Simulation summary

amorphous In-Ga oxide (In:Ga = 1:5), O atom (bonded to 1 In and 2 Ga; 3.96 Å from the defect) at an O vacancy with one H 4.1 Å away (charge +1; as H on metal; the missing O was bonded to 3 Ga; the metals nearest to the vacant site are Ga at 2.2 Å, Ga at 2.6 Å, Ga at 2.9 Å, Ga at 3.1 Å and Ga at 3.1 Å) by HSE06 on r²SCAN geometries (remark: such values missed their lab check; a learned potential made the glass) -> C_Q (e²qQ/h) of ¹⁷O 5.78 MHz
SiHCl3(a) → SiHCl2(a) + Cl(a) on Si-terminated t-WSi2(112) predosed to a coverage of 6.4 Br atoms/nm², 1.24 nm² cell by harmonic transition-state theory on rev-vdW-DF2 (remark: this method missed its lab check on clean surfaces' barriers; the layer has a lower arrangement that the search missed; the barrier may be too high, as the path starts above the reactants' lowest state; the surface itself rearranges; the layer rearranges into a higher form than its reference, and a lower one may exist) -> log10 of the reactive sticking probability at 300 °C, assuming no blocking by the layer -19.0
NiSi (Pnma), As-N pair (As on Si's site and N off-centre on a vacant Ni site), MnP type structure, 96-site supercell by PBEsol on rescaled r²SCAN geometries (remark: not checked against measurements; may include binding to the vacancy beside N; the interaction reaches far, so further shells and periodic images may matter; only an order of magnitude, with no vibrational entropy) -> common logarithm of the equilibrium pair formation constant at 100 °C (pairs over the product of unbound solutes, each normalised per host atom, at infinite dilution) 4.1, common logarithm of the equilibrium pair formation constant at 400 °C (pairs over the product of unbound solutes, each normalised per host atom, at infinite dilution) 2.6
In-Ga-O in the amorphous phase (In:Ga at. ratio 2:1), In atom (bonded to 5 O; to 6 O without the defect; 3.96 Å from the defect) at an O vacancy holding one H (charge -1; as H on metal; the missing O was bonded to 2 In and 1 Ga; nearest metals In at 1.6 Å, Ga at 1.8 Å, In at 2.2 Å, In at 3.5 Å and In at 3.5 Å) by DFT-r2SCAN (remark: not checked against measurements; a learned potential made the glass; it may ionize in a larger cell; metals trap two of the electrons, and in HSE06 such forms are almost never as stable as charge +1; without the cell's charged background, about 0.2 eV higher per unit of positive charge; with the core hole its sign may differ) -> In 1s binding energy shift without final-state effects, relative to the In average in the defect-free film 0.15 eV, change in the atom's initial-state In 1s binding energy on introducing the defect 0.31 eV
one F atom replacing one O atom in amorphous In-Ga-Zn oxide (In:Ga:Zn atomic ratio 3:2:1), at an O site originally bonded to Ga at 1.84 Å, In at 2.08 Å, In at 2.11 Å by HSE06 (relaxed in HSE06) (remark: a learned potential made the glass; not checked against measurements; one site in one model) -> Fermi level, counted upwards from the conduction band minimum, at which the ion takes two electrons and parts into a neutral O vacancy and a distant ion (charge +1) 0.66 eV
an In vacancy with added 3 H near the interface of amorphous HfO2 on amorphous In2O3, 3.0 Å into the amorphous In2O3 from interface 1 by TASK (remark: one site in one model; a metastable level in HSE06; the glass itself may hold the carrier; the same calculation in HSE06 missed its lab check) -> (+3/+2) charge transition level above the a-In2O3 VBM 0.01 eV, (+2/+1) charge transition level above the a-In2O3 VBM 0.94 eV
CuAu-I ordered InGaAs2 (P-4m2), Pd on Ga's site, In and Ga in alternate (001) planes (the real alloy is mostly random), charge -1, atom: As with 1 Ga at 2.42 Å, 1 Pd at 2.47 Å and 2 In at 2.62 Å, 2.5 Å from the defect by PBEsol ΔSCF on r²SCAN geometries (remark: such values missed their lab check; one k-point can split like atoms by about 0.3 eV) -> As 3d BE shift vs. pristine crystal -0.46 eV
β-Si3N4(10-10) with 4.5 NH2/nm² and 4.5 NH/nm², band of the symmetric N-H stretch of hydrogen-bonded NH2 bonded to Si (one mode per cell) at the reacting site after the step N-H* + SiMe3(NMe2) → N-SiMe3* + HNMe2, 1.3 nm² cell by rev-vdW-DF2 (remark: the product may have lower forms) -> mean bond distance of the stretching bonds 1.028 Å